Calculations on a Si dangling bond (backed by three C) near the interface of SiO2 on the polar faces of 4H-SiC (0.8 Å into the 4H-SiC from interface 1, the Si face, (0001), of 4H-SiC against SiO2, total charge 0, reaction: Si• + NH3 → Si-NH2 + H) with r²SCAN (remark: one path at one site in one model; an end point may not be fully relaxed; the path dips below its start; not checked against measurements) yield a reaction energy (negative = exothermic) of 1.81 eV.
With HSE, we obtain for a regular Si-Si bond near the interface of SiO2 on Si(001) (0.2 Å into the amorphous SiO2 from interface 2, total charge 0, reaction: Si-Si + HCl → Si-Cl + H-Si) (remark: one path at one site in one model; an end point may not be fully relaxed; the path dips below its end; not checked against measurements) a reaction energy (negative = exothermic) of 1.81 eV.
Calculations on intact Ga–O bond near the amorphous HfO2/amorphous InGaZnO4 interface (1.4 Å into the amorphous InGaZnO4 from interface 1, total charge 0, reaction: among the atoms of Ga-O + H2, a step that breaks Ga-H, Ga-H and O-H and forms Ga-H, Ga-H and O-H) with HISS (remark: one path at one site in one model; not checked against measurements) yield a reaction energy (negative = exothermic) of -0.41 eV.
Calculations on an N vacancy near the interface of a Si3N4 layer on the polar faces of GaN (1.2 Å into the amorphous Si3N4 from interface 1, the Ga face, (0001), of GaN against Si3N4, total charge +2, reaction: H in the N vacancy → the vacancy + H on a nearby anion) with r²SCAN (remark: one path at one site in one model; the products have a lower arrangement; not checked against measurements) yield a reaction energy (negative = exothermic) of 0.12 eV.